Calculated properties

- ordered Hf0.25Zr0.75S2 (P2/m, #10), nanosheet, 1 layer: HSE06+D3(BJ) (remark: doubtful) electron effective mass m* 0.50 m₀
- ordered HfS0.2Se1.6Te0.2 (Cm, #8): r²SCAN+rVV10 (remark: doubtful) electron effective mass m* 0.50 m₀
- MgCd2SSe2 (P3m1, #156): HSE06 electron effective mass m* 0.22 m₀
- NbV3O10 (Pm): r²SCAN+rVV10 electron effective mass m* 2.59 m₀
- Sb2H8IBr (P4mm, #99): rev-vdW-DF2 electron effective mass m* 0.50 m₀
- Ba3SrTaNbO9 (P3m1, #156): r²SCAN (remark: doubtful: the result may have an error that comes from the set-up or the analysis) electron effective mass m* 0.93 m₀
- TlHgInBr3Cl3 (P1, #1): LDA electron effective mass m* 0.78 m₀
- InGeO3 (P-31m, #162): r²SCAN electron effective mass m* 0.25 m₀